Computed values

Compound & Space group & System & Method & Remark & Result \\
\hline
first intermediate in the aqueous cleavage of the Si-O bond of SiF3-OAl(OH)2(H2O) (a cluster model of a silicate of Al) by HF with H3O⁺ & - & 3 further explicit waters, etchant at 1 mol/L, its parts already together, associative path; at this point: adduct & ωB97M-V/SMD//B3LYP-D4 & - & Si-O Wiberg bond order (bond to the leaving group) 0.81; intrinsic atomic orbital charge on the central Si 2.02 e; intrinsic atomic orbital charge on the leaving O -1.08 e \\
InGaZnO4 & P2/m & F on O's site next to W on In's site, with its cations ordered, on the In site with 6 O neighbours at a mean 2.19 Å and the O site with 1 Ga + 3 In neighbours at a mean 2.15 Å, net spin 1 μB at charge +3 and 2 μB at charge +2 & HISS + one-dimensional multiphonon theory with HSE06 coupling & the pair isn't bound at some charges; other routes probably dominate; such values missed their lab check badly, and real capture can be far faster & direct multiphonon capture cross-section at 300 K (electron capture at charge +3) 1.4e-15 cm² \\
rutile SnO$_{2}$ & - & rhodium-for-tin substitution, charge 0, spin 1/2, about D2h symmetry, nucleus: Rh with 6 O at 1.97 to 2.01 Å, part of the defect and with the most spin & DD-PBE0 on HSE06 geometries & - & net spin on the atom (in its Voronoi cell) 0.718 electrons \\
polar orthorhombic HfO$_{2}$ & Pca2$_{1}$, #29 & complex formed by an yttrium-for-hafnium substitution and interstitial hydrogen, charge +1, spin 1/2, about C1 symmetry, nucleus: Hf with 7 O at 2.05 to 2.22 Å, 2.15 Å from the atom with the most spin & r2SCAN on HSE06 geometries & the electron may be partly the host's own; the isotropic part lacks core polarization & isotropic ¹⁷⁷Hf hyperfine coupling a -19.9 MHz; axial ¹⁷⁷Hf hyperfine coupling b (A∥ = a + 2b) 0.59 MHz \\
NiSi & Pnma, #62 & isolated 1.11 nm thick (001) slab, 16 atomic layers thick, terminated on each side by Si 0.59 Å above the next Ni plane before relaxation, ordered top-side H adsorption at 5.9×10¹⁴ atoms/cm² & r²SCAN & - & relaxed interlayer spacing (layers 1 and 2 from the top) 0.694 Å; relaxed interlayer spacing (layers 2 and 3 from the top) 0.637 Å; relaxed interlayer spacing (layers 3 and 4 from the top) 0.423 Å \\
a shorted capacitor of wurtzite Al0.67Sc0.33N (0001) on Pt(111) and under Nb-ended NbN(111) & - & 8 cation planes thick, ordered alloy with zigzag chains of the rarer cation, fcc Pt and rock-salt NbN strained to fit the film, abrupt single-domain model, at the top electrode & spin-polarized r2SCAN+rVV10 on geometries relaxed without spin & the same calculation in r2SCAN+rVV10 missed its lab check; the top electrode is strained by up to 5.0%; a band edge is near the Fermi level in r2SCAN+rVV10, so carriers may spill into the film; includes any change in the interface's bonding & change in the electron barrier on polarization switching (pointing away from the electrode minus toward it) 1.00 eV \\
a 3-atom Ni cluster on bare RuO2(110) & - & lowest flat-lying form & GGA-PBEsol & the slab's magnetism may be an artefact & shortest Ni-Ni distance within the cluster 2.25 Å; shortest distance to a surface O atom 1.84 Å; net Bader charge on the cluster 1.33 e; net Hirshfeld spin moment on the cluster 2.5 μB; adhesion energy against the free cluster frozen in this shape (positive if bound) 7.29 eV \\
bare TiN(100) surface & - & N atom (in C12H29N3Ta; bonded to 2 C and Ta, and to Ti of the surface) of the adsorbed product of the step Ta(NtBu)(NEt2)3 → Ta(NtBu)(NEt2)2* + NEt2*, at a coverage of 0.86/nm² & r2SCAN on r2SCAN+rVV10 geometries & the product may have lower forms; the hole is probably overscreened in this small cell & Bader charge of N (with the core hole, counting its charge) -1.20 e; adsorbate's gain of Bader electrons with the core hole (which overstates the charge transfer) 0.71 \\
the reaction C2H2* → CHC* + H* on Mo/Si-terminated tetragonal MoSi2(110) & - & - & optB88-vdW//rev-vdW-DF2 & the same calculation in rev-vdW-DF2 missed its lab check & activation barrier from the adsorbed reactant 1.91 eV; energy of the transition state relative to the gas-phase reactant -1.12 eV \\
p(2×2) asymmetric-dimer phase of bare Ge(100) & - & band of the antisymmetric C-H stretch of CH3 bonded to N (the lower in wavenumber of 2 such; 2 modes per cell) at the reacting site after the step Hf(NMe2)4 → Hf(NMe2)3* + NMe2*, supercell cross-section 1.3 nm² & GGA-PBEsol & not checked against measurements; another conformer than in r2SCAN+rVV10; the product may have lower forms; rough, from few k-points & infrared intensity (per cell, summed over both in-plane directions) 51 km/mol \\
β-SiC & - & tungsten-for-silicon substitution, 3C polytype, charge +1, spin 1/2, about D2d symmetry, nucleus: Si with 4 C at 1.88 to 1.89 Å, 5.34 Å from the atom with the most spin, mean of 8 alike & HSE06 & the isotropic part lacks core polarization & isotropic ²⁹Si hyperfine coupling a -1.75 MHz; axial ²⁹Si hyperfine coupling b (A∥ = a + 2b) -0.10 MHz \\
the reaction SiIOCH3* → CH3O* + SiI* on Si-terminated ZrSi2(021) (axes c < a < b) & - & - & rev-vdW-DF2 & this method missed its lab check & activation barrier from the adsorbed reactant 0.54 eV \\
the reaction Ti(CH3CH(CH3)O)4* → Ti(CH3CH(CH3)O)3* + CH3CH(CH3)O* on Si-terminated C54-TiSi2(111) precovered with 7.7 CH3 per nm² & - & 1.82 nm² cell & optB88-vdW//rev-vdW-DF2 & the same calculation in rev-vdW-DF2 missed its lab check on clean surfaces' barriers; the surface itself rearranges; the layer rearranges into a higher form than its reference, and a lower one may exist; a lower path, on which other bonds change too, may exist & energy of the transition state relative to the gas-phase reactant 1.65 eV \\
MgO & - & interstitial iron, q = +3, S = 5/2, without phonon–carrier scattering, n$_{def}$ = 1×10²⁰ cm⁻³ & HSE06 (partly with r2SCAN force constants) + T-matrix and Boltzmann transport & the same calculation in r2SCAN missed its lab check on dopants that give free carriers; the defect's scattering is probably a little low; leaves out scattering by the defect's spin or reorientation & mean phonon-defect scattering rate from the force-constant change alone (2 THz) 500 ns⁻¹; mean phonon-defect scattering rate from the force-constant change alone (3 THz) 650 ns⁻¹; mean phonon-defect scattering rate from the force-constant change alone (4 THz) 650 ns⁻¹; mean phonon-defect scattering rate from the force-constant change alone (6 THz) 300 ns⁻¹; mean phonon-defect scattering rate from the force-constant change alone (8 THz) 280 ns⁻¹; mean phonon-defect scattering rate from the force-constant change alone (12 THz) 350 ns⁻¹ \\
Si replacing Ru at the coincidence interface of RuAl(110) with O-terminated α-quartz SiO$_{2}$(0001) & - & areal solute density 1/1.26 nm⁻², commensurate 10:6 surface cells, θ = 0°, ε(SiO$_{2}$) = 1.1%, -1% & RPBE & not checked against measurements; an idealized interface, with no sites tried inside the SiO2; the partner has distorted; the host has moments that may be an artifact; the interface was relaxed in a higher electronic state & segregation energy from a substitutional site in bulk RuAl (negative if bound) (most stable site) -2.73 eV \\
Ga-vacancy defect near the interface of a pseudomorphically strained Al$_{0.25}$Ga$_{0.75}$N epilayer on GaN(0001) & - & 3.6-Å depth in GaN relative to interface 1, (0001) (Ga-polar) GaN face adjoining Al$_{0.25}$Ga$_{0.75}$N, bonded to 4 N atoms & HSE06 & one site in one model; the defect moves or rebonds away from this site & net spin moment (charge state +2) 1 μB; shortest distance across the vacancy, N-N (charge state +2) 1.42 Å; largest Hirshfeld spin of one atom, on N (charge state +2) 0.42 μB \\
the reaction HCOOH* → COOH* + H* on Rh(211) precovered with 1.7 (EtCp) per nm² & - & 1.78 nm² cell & r2SCAN+rVV10//rev-vdW-DF2 & the same calculation in rev-vdW-DF2 missed its lab check on clean surfaces' barriers; any barrier to entering the layer is left out; the slab's lower magnetic state isn't used & energy of the transition state relative to the gas-phase reactant -1.10 eV \\
single Ni adatom at a square-microfacet (A-type) step on the Ir(111) surface & - & - & transition-state theory on PBEsol with r2SCAN+rVV10's prefactor & the same calculation in r2SCAN+rVV10 missed its lab check on barriers; functionals disagree on its spin; the prefactor is assumed, and may be tenfold off & rate per path of descending the step by exchange (25 °C) 1.3e-06 s⁻¹; rate per path of descending the step by exchange (100 °C) 0.0064 s⁻¹; rate per path of descending the step by exchange (250 °C) 100 s⁻¹; rate per path of descending the step by exchange (400 °C) 22000 s⁻¹ \\
sphalerite-type ZnO with Na and Al occupying 25% and 25% of the cation sublattice, respectively & - & fully relaxed, single Zn$_{24}$Na$_{12}$Al$_{12}$O$_{48}$ SQS & r2SCAN+rVV10 & not checked against measurements & lattice constant a 4.571 Å \\
Mo & Im$\bar{3}$m, #229 & S randomly substituted for Mo, concentration of 6.0 per 100 host sites & GGA-PBEsol & - & typical distance from S to the nearest S 3.39 Å; typical distance from S to the nearest Mo 2.46 Å; typical distance from Mo to the nearest Mo 2.67 Å \\
gas-phase dissociation TiCl4(NCMe) → TiCl3(NCMe) + Cl & - & NCMe: acetonitrile & CCSD(T)//ωB97X-D3(BJ) & not checked against measurements; some of this molecule's thresholds have a large triples correction & bond dissociation energy at 0 K 3.23 eV \\
gas-phase dissociative ionization e⁻ + Cu(OtBu) → Cu⁺ + OtBu + 2 e⁻ & - & - & CCSD(T)//ωB97X-D3(BJ) & not checked against measurements & thermochemical threshold energy at 0 K 10.68 eV \\
one Co adatom at the triangular-microfaceted B step of the Ni(111) surface & - & - & transition-state theory on RPBE & the same calculation in r2SCAN+rVV10 missed its lab check on barriers; the adatom is metastable, as it's lower once it enters or rearranges the surface & rate per path of descending the step by a hop (25 °C) 59 s⁻¹; rate per path of descending the step by a hop (100 °C) 7900 s⁻¹; rate per path of descending the step by a hop (250 °C) 2.1e+06 s⁻¹; rate per path of descending the step by a hop (400 °C) 4.6e+07 s⁻¹ \\
GaN & - & complex formed by a calcium-for-gallium substitution and a magnesium-for-gallium substitution, charge 0, spin 1, about C1 symmetry, nucleus: Mg with 4 N at 2.00 to 2.09 Å, part of the defect, 2.09 Å from the atom with the most spin & DD-PBE0 on HSE06 geometries & - & quadrupole coupling eQVzz/h of ²⁵Mg 11.0 MHz; net spin on the atom (in its Voronoi cell) 0.001 electrons \\
gaseous GaMe2(CH2tBu) & - & name: dimethyl(neopentyl)gallium & binary-encounter-Bethe (BEB) theory on G0W0 levels//ωB97X-D3(BJ) & not checked against measurements & total electron-impact ionization cross section at 10 eV 0.147 Å²; total electron-impact ionization cross section at 12 eV 0.817 Å²; total electron-impact ionization cross section at 15 eV 3.32 Å²; total electron-impact ionization cross section at 20 eV 9.11 Å²; total electron-impact ionization cross section at 30 eV 17.2 Å²; total electron-impact ionization cross section at 50 eV 23.6 Å² \\
a-In-Ga-O (cation ratio In:Ga = 1:1) & - & O atom (neighbours Ga at 1.84 Å (which has 4 O), In at 2.07 Å (5 O), In at 2.24 Å (6 O)), non-defective cell, melt-quench realization 6, spectrum broadened by 1 eV, photon energies calibrated using the experimental ZnO peak & r2SCAN with half a core hole & not checked against measurements; a learned potential made the glass & peak cross-section of the O K-edge absorption (1st of 3 peaks) 0.91 Mb; peak cross-section of the O K-edge absorption (2nd of 3 peaks) 1.12 Mb; peak cross-section of the O K-edge absorption (3rd of 3 peaks) 1.19 Mb \\
amorphous GeSe$_{2}$ network & - & reaction Se-Se + HCl → Se-Cl + H-Se of one molecule with one Se-Se bond, chosen typical bond 2.35 Å, attacked Se 1×Se + 1×Ge, leaving Se 1×Se + 1×Ge at 99° to the bond & PBE0-D3(BJ) on r2SCAN+rVV10 geometries & a learned potential made the glass & theoretical gap of the cell at Γ (before the molecule comes) 2.25 eV; theoretical gap of the cell at Γ (with the molecule beside it, before it reacts) 2.25 eV; theoretical gap of the cell at Γ (at the transition state) 2.20 eV; theoretical gap of the cell at Γ (in the product) 2.35 eV \\
amorphous silicon oxycarbide with 9% C and no H (modelled as Si42C10O64) & - & reaction Si-C + H2S → Si-SH + H-C of one molecule with one Si-C bond, at one 1.94 Å bond picked for a low transition state, with the attacked Si bonded to 3 O and 1 C, and the leaving C to 4 Si at angles of 106°, 110° and 114° to the bond & PBE0-D3(BJ) on r2SCAN+rVV10 geometries & not checked against measurements; the glass is a bond-switching model & energy of the molecule beside the bond before it reacts (relative to the free gas and the empty glass) -0.54 eV \\
fivefold site of GaF$_{3}$(01$\bar{1}$2) & - & reaction GaBr2* + F* → Ga vacancy + GaFBr2(g) at a top Ga atom (originally bonded to 5 F), 2.01 nm^2 surface supercell & r2SCAN+rVV10 & not checked against measurements; a state may be metastable & desorption energy of the etch product 3.75 eV \\
Si & - & complex formed by a substitutional boron atom and a substitutional selenium atom, charge state 0, total spin 1/2, point group approx. Cs & HSE06 & probably depends on the cell's size & net spin on all the B atoms 0.09 electrons; net spin on all the Se atoms 0.02 electrons; net spin on all the Si atoms 0.89 electrons \\
AlN & - & nickel-for-aluminum substitution, charge +1, spin 1, about C3v symmetry, nucleus: Ni with 4 N at 1.89 to 1.93 Å, part of the defect and with the most spin & r2SCAN on HSE06 geometries & transition-metal guests' couplings missed their lab check; may be spin-contaminated; much of the isotropic part may be the PAW potential's error; the orbital term is left out, and may be large & isotropic ⁶¹Ni hyperfine coupling a 44.8 MHz \\
C & Fd$\bar{3}$m, #227 & substitutional lithium atom, charge +1, spin 1, about C3v symmetry, nucleus: C with 3 C at 1.51 Å and 1 Li at 2.24 Å, 2.78 Å from the atom with the most spin & HSE06 & may be spin-contaminated & isotropic ¹³C hyperfine coupling a -36.3 MHz; axial ¹³C hyperfine coupling b (A∥ = a + 2b) -17.6 MHz; net spin on the atom (in its Voronoi cell) -0.330 electrons; net s spin on the atom (in its PAW sphere) -0.017 electrons; net p spin on the atom (in its PAW sphere) -0.195 electrons \\